{"formula": "SnVH3", "sg": "Cmcm", "xc": "optB88-vdW", "average DOS within approximately ±0.2 eV of the Fermi level [states/eV per atom]": 0.381, "DOS spin polarization near EF [%]": 40.59, "largest atomic spin magnetic moment [μ_B]": 1.360}